Calculated properties

| Compound | Case | Method | Remark | Result |
|---|---|---|---|---|
| non-crystalline In–Ga–Zn oxide with [In]:[Ga]:[Zn] = 2:2:1 | O atom (bonded to 1 In and 2 Ga at 1.83 to 2.14 Å), defect-free, quenched sample 7 | DFT-r2SCAN | such values missed their lab check; a learned potential made the glass; the sign means little, as η is near 1 | C_Q (e²qQ/h) of ¹⁷O -5.05 MHz; EFG tensor asymmetry 0.96 |
| amorphous In-Ga-Zn oxide (In:Ga:Zn = 2:1:1) | O atom (bonded to 2 In and 1 Ga; 2.55 Å from the defect) at interstitial H (charge -1; as H on metal; nearest metals Zn at 1.7 Å, In at 2.0 Å, Ga at 2.7 Å, In at 3.2 Å and In at 3.3 Å) | HSE06 on r²SCAN geometries | such values missed their lab check; a learned potential made the glass; usually not the lowest form at this charge | C_Q (e²qQ/h) of ¹⁷O 5.78 MHz |